First-principles data

Task: estimate the r2SCAN+rVV10 result for the etch step SF4(g) → F (on 1 Ge) + SF3 (on 1 Ge) (SF4 breaking its S-F bond) on bare Ge(111), with adatoms and rest atoms (2×2) (1.66 nm² cell).
Answer: difference in outward supercell dipole between the transition state and the starting surface (TS minus surface) -0.44 e Å, Hirshfeld charge of the reacting Ge in the TS -0.04 e, Hirshfeld charge of the reacting S in the TS 0.45 e, Hirshfeld charge of the reacting F in the TS -0.24 e and change in outward dipole moment per cell from the initial surface to the adsorbed products -0.48 e Å

Q: What does r2SCAN+rVV10 give for the reaction O-ZrCl(OH)2* + H2O → O-Zr(OH)3* + HCl (co-reactant's ligand exchange; following O-H* + ZrCl4 → O-ZrCl3* + HCl and then O-ZrCl3* + H2O → O-ZrCl2(OH)* + HCl and then O-ZrCl2(OH)* + H2O → O-ZrCl(OH)2* + HCl; the grafted Zr is bonded to one O and one OH of the surface) on α-cristobalite SiO2(101) with 4.9 single silanols per nm² (1.63 nm² cell)?
A: The change in slab dipole per cell along the outward normal from before to after the step, once any volatile product has left is 0.46 e Å.

Task: estimate the r2SCAN+rVV10 result for the reaction O-H* + InCl3 → O-InCl2* + HCl (first ligand exchange) on hydroxylated monoclinic HfO₂ (1̄11) with terminal and bridging OH densities of 2.3 and 2.3 nm⁻² respectively (1.31 nm² cell).
Answer: change in slab dipole per cell along the outward normal from before to after the step, once any volatile product has left 0.01 e Å

Q: What does r2SCAN+rVV10 give for the reaction Si3H8(g) → SiH(SiH3)2* + H* (dissociative adsorption; SiH(SiH3)2 goes to the Si adatom and H to the Si rest atom) at an adatom and the nearest rest atom (bare Si and bare Si) on clean Si(111)-2×2 with adatoms (1.54 nm² cell)?
A: The transition-state shift in the cell's outward dipole with respect to the surface before the reaction step is 0.16 e Å, the Hirshfeld partial charge of the reacting H at the TS is -0.07 e and the change in the cell's outward dipole with the products adsorbed, from the surface before the step is 0.18 e Å.

Q: What does r2SCAN+rVV10 give for the reaction SnCl3* + H* → SnCl2* + HCl(g) (elimination from an adsorbed fragment; the group's Cl leaves with the other site's H, and its Sn atom bonds to that site) at two bonded surface atoms (Ge-SnCl3 and Ge-H) on Si(110) with all other surface sites terminated by H (1.25 nm² cell)?
A: The change in slab dipole per cell along the outward normal from before to after the step, once any volatile product has left is 0.16 e Å.

Q: What does r2SCAN+rVV10 give for the reaction InCl(g) → InCl* (adsorption of a growth species) on clean AlAs(001)-c(4×4)β (1.28 nm² cell) (remark: a bond of the slab itself opens)?
A: The change in the cell's outward dipole (with the molecule adsorbed, from the slab before adsorption) is -0.42 e Å.

Q: What does r2SCAN+rVV10 give for the etch step (*NH)(*O)SiF2 + HF(g) → (*NH)SiF3 + *OH (HF breaking the Si-O back bond; once the site has reacted with 1 HF) on amorphous Si2N2O with 1.7 NH2, 3.4 OH and 3.4 NH per nm² (at the Si that starts bonded to F at 1.58, F at 1.60, O at 1.62 and N at 1.68 Å, whose 1.62 Å bond breaks, 1.18 nm² cell) (remark: its edge-sharing tetrahedra may be unusually reactive; one patch of a glass that a learned potential made; one site of one small amorphous model; the surface is metastable, as it has a lower form)?
A: The change in outward dipole moment per cell from the initial surface to the adsorbed products is -0.57 e Å.

Q: What does r2SCAN+rVV10 give for the etch step (*N)2(*NH)ZrF + HCl(g) → (*N)2ZrClF···*NH2 (HCl adding across the Zr-N back bond (to *NH); Zr in place of the reacting Si atom; the site also has a dative bond to *NH) on NH₂/NH-terminated β-Si₃N₄(0001) (6.0 NH₂/nm², 6.0 NH/nm²) (1.50 nm² cell)?
A: The dipole moment change Δμ_z per cell (z pointing out of the surface, after minus before the step, any volatile product removed) is -0.41 e Å.